rutile MgF2, Ru substitutional on Mg by r²SCAN (remark: this charge state isn't settled) → distance from the Ru atom to its nearest neighbour, F (charge +1) 1.99 Å, displacement of the Ru atom from the lattice site (charge +1) 0.01 Å, distance from the Ru atom to its nearest neighbour, F (charge 0) 2.08 Å, displacement of the Ru atom from the lattice site (charge 0) 0.01 Å, distance from the Ru atom to its nearest neighbour, F (charge -1) 2.23 Å, displacement of the Ru atom from the lattice site (charge -1) 0.00 Å
CaF2 in Fm-3m, interstitial Ru by DD-RSH-CAM → distance from the Ru atom to its nearest neighbour, F (charge +4) 1.98 Å, distance from the Ru atom to its nearest neighbour, F (charge +3) 1.99 Å, distance from the Ru atom to its nearest neighbour, F (charge +2) 2.05 Å, distance from the Ru atom to its nearest neighbour, F (charge +1) 2.35 Å, distance from the Ru atom to its nearest neighbour, F (charge 0) 2.41 Å, distance from the Ru atom to its nearest neighbour, F (charge -1) 2.47 Å